First-principles data

* UO2(OH)2·H2O (Cc): r2SCAN+rVV10 computed direct band gap 2.88 eV
* NbSiBr7 (P3): HSE06 computed direct band gap 1.66 eV
* CuLuBaS₃ (Cmcm): HSE06 computed direct band gap 2.32 eV
* K₃PO₄ (Cmc2₁): PBE computed direct band gap 3.82 eV
* CdK₂GeO₄ (I4̄): HSE06 computed direct band gap 4.04 eV
* AlPO₄ (R3̄m): HSE06 computed direct band gap 7.07 eV
* BiAu₂Cs₂ (C2/c): HSE06 computed direct band gap 1.89 eV
* PdK₄TeSe₄ (Pmmm): HSE06 computed direct band gap 1.26 eV